Calculated properties

formula & symmetry & method & computed minimum direct band gap [eV] & computed band gap with SOC [eV] & computed SOC-corrected minimum direct gap [eV] \\
\hline
AlKSb$_{4}$ & Pnma, orthorhombic & HSE06 & 0.71 & 0.63 & 0.63 \\